HSE06 predicts that V_O + S near the interface of a-HfO2 on a-Al2O3 (at a depth of 0.1 Å in amorphous Al2O3 from interface 1) (remark: one site in one model; the passivant doesn't stay bonded at the defect; its depth differs with its charge; this method missed its lab check) has an A_iso(33S) of the atom with the highest spin population, q = +5 of 50.3 MHz.